Simulation summary

With MS2, we obtain for Hf3Se5S (P31m) a hole effective mass mh* harmonically averaged over directions of 0.440 m_e.
Calculations on PbSnSSe (R3m) with r2SCAN (remark: doubtful: the gap is so narrow that the bands may be inverted) yield a hole effective mass mh* harmonically averaged over directions of 0.104 m_e.
With PBEsol, we obtain for Fe2TeSO8F2 (C2) (remark: not the ground state; doubtful) a hole effective mass mh* harmonically averaged over directions of 1.224 m_e.
Calculations on cotunnite-type ZrO2 with PBEsol yield a hole effective mass mh* harmonically averaged over directions of 1.115 m_e.